Computed values

| Crystal | Space group | System | Functional | Remark | Result |
|---|---|---|---|---|---|
| Al₂SSe₃Tl₂ | P3m1 | - | r2SCAN+SOC | - | volume 23.0 Å³ per atom |
| CaHMgP | R-3m | - | HSE06 | - | lowest zone-center optical phonon frequency (negative if imaginary) 124.8 cm⁻¹ |
| MgYScPd2 | I-4m2 | - | HSE06 | - | DOS within ~0.2 eV of E_F 0.589 states/eV per atom |
| HfOTi | P3m1 | - | PBEsol | - | E_form -1.80 eV per atom |
| Ga₂MgP₄Si | I-42m | - | r2SCAN | - | ε_s 11.0 |
| K2Li2PtO4 | C2/m | +1% uniaxial strain along [001] | MGGAC | - | computed bandgap energy 2.20 eV |
| BrTeY | P4/nmm | - | MS2 | - | volume 27.4 Å³ per atom |
| HfIn₃Nb₂Ti₆ | Cmmm | - | r2SCAN | - | average distance between Hf and its 8 nearest neighbours 2.876 angstrom |
| Rb2ZnO2 | Ibam | - | r2SCAN | - | ε_s 11.5 |
| Pt₅W | P-62m | - | EAM (force field) | without LO-TO splitting | maximum zone-center phonon frequency (no LO-TO splitting) 148 cm⁻¹ |
| O₃SnSr | R-3c | - | HSE06+BSE | - | real part of the complex refractive index at 589 nm with excitonic effects 2.070 |
| Rb5NaO2Te | P4/mmm | - | TM | - | volume 35.3 Å³ per atom |